DFT results

Within a collision-limit estimate on ωB97M-V//PBE0-D3(BJ), the gas-phase reaction TaCl2(NH2)3 → TaCl2(NH2)2 + NH2 (remark: not checked against measurements) is found to have a log10 of the upper limit to the high-pressure-limit rate constant (s⁻¹) at 200 °C of -19.3, a log10 of the upper limit to the high-pressure-limit rate constant (s⁻¹) at 300 °C of -12.7 and a log10 of the upper limit to the high-pressure-limit rate constant (s⁻¹) at 400 °C of -8.0.
Within a collision-limit estimate on CCSD(T)//PBE0-D3(BJ), the gas-phase reaction Ti(MeCp)Br3 → Ti(MeCp)Br2 + Br (remark: not checked against measurements) is found to have a log10 of the upper limit to the high-pressure-limit rate constant (s⁻¹) at 200 °C of -15.5, a log10 of the upper limit to the high-pressure-limit rate constant (s⁻¹) at 300 °C of -9.7 and a log10 of the upper limit to the high-pressure-limit rate constant (s⁻¹) at 400 °C of -5.7.
Within a collision-limit estimate on ωB97M-V//PBE0-D3(BJ), the gas-phase reaction AuMe(NCMe) → AuMe + MeCN (NCMe: acetonitrile) (remark: not checked against measurements) is found to have a log10 of the upper limit to the high-pressure-limit rate constant (s⁻¹) at 200 °C of 5.4, a log10 of the upper limit to the high-pressure-limit rate constant (s⁻¹) at 300 °C of 7.4 and a log10 of the upper limit to the high-pressure-limit rate constant (s⁻¹) at 400 °C of 8.9.
the gas-phase reaction InMe2(NC4H8) → InMe2 + NC4H8 (NC4H8: pyrrolidino) was studied in a collision-limit estimate on ωB97M(2)//PBE0-D3(BJ) (remark: not checked against measurements), where its log10 of the upper limit to the high-pressure-limit rate constant (s⁻¹) at 200 °C equals -10.1, its log10 of the upper limit to the high-pressure-limit rate constant (s⁻¹) at 300 °C equals -4.9 and its log10 of the upper limit to the high-pressure-limit rate constant (s⁻¹) at 400 °C equals -1.2.